| Formula | Symmetry | Case | Theory | Result |
|---|---|---|---|---|
| CuGaW$_2$O$_8$ | P2 | uniaxially strained by -3.6% along [001], zero transverse strain | PET-MAD-S 1.6 (machine-learned potential) | energy relative to the unstrained structure 13.57 meV per atom; tension-positive uniaxial stress -11.69 GPa |
| PbGe$_2$Se$_3$ | P$\bar{3}$m1 | ε$_{biax}$ = +0.8% in the (0001) plane | MACE-MPA-0 (machine-learned potential) | energy relative to the unstrained structure 0.634 meV per atom; average in-plane stress (tensile positive) 0.505 GPa |
| SiGe$_7$ | Amm2 | sheared by +2.4% between the [100] and [010] axes | PET-OMat-S (machine-learned potential) | energy relative to the unstrained structure 1.445 meV per atom; τ 0.797 GPa |
| Sn$_3$GeO$_8$ | C2/m | -2.4% uniaxial deformation along [010] | rigid-ion Morse (force field) | energy relative to the unstrained structure 7.992 meV per atom; tension-positive uniaxial stress -9.573 GPa |
| VPbS2 | P63/mmc | -1% biaxial strain in the (11-20) plane | PET-MAD-S 1.6 (machine-learned potential) | energy relative to the unstrained structure 1.979 meV per atom; average in-plane stress (tensile positive) -1.629 GPa |
| titanium(IV) oxide | Fd$\bar{3}$m | ε$_{biax}$ = -1.5% in the (001) plane | PBE | energy relative to the unstrained structure 2.277 meV per atom; average in-plane stress (tensile positive) -0.919 GPa |
| wolfram | - | ε$_{biax}$ = -0.5% in the (110) plane | GFN1-xTB (tight binding) | energy relative to the unstrained structure 1.471 meV per atom; average in-plane stress (tensile positive) -2.821 GPa |
| Fe$_8$Co$_7$Ni | P4/mmm | ε$_{biax}$ = +1% in the (001) plane | MACE-MPA-0 (machine-learned potential) | energy relative to the unstrained structure 1.937 meV per atom; average in-plane stress (tensile positive) 2.687 GPa |
| InGaSb2 | P3m1 | -2% uniaxial strain along [1-100] | PET-MAD-S 1.6+D3(BJ) (machine-learned potential) | energy relative to the unstrained structure 2.579 meV per atom; tension-positive uniaxial stress -1.304 GPa |
| Ge$_3$Si$_5$C$_5$Sn$_3$ | R3m | ε$_{biax}$ = +4.5% in the (0001) plane, all other strains zero | PET-OMat-S (machine-learned potential) | energy relative to the unstrained structure 44.05 meV per atom; average in-plane stress (tensile positive) 8.643 GPa |
| cubic perovskite CsCdF3 | Pm-3m | -1% biaxial strain in the (001) plane | PET-OMat-S (machine-learned potential) | energy relative to the unstrained structure 1.252 meV per atom; average in-plane stress (tensile positive) -1.079 GPa |
| Mg$_4$GeSiO$_8$ | P3m1 | ε$_{biax}$ = -1.5% in the (0001) plane | LDA | energy relative to the unstrained structure 3.628 meV per atom; average in-plane stress (tensile positive) -3.785 GPa |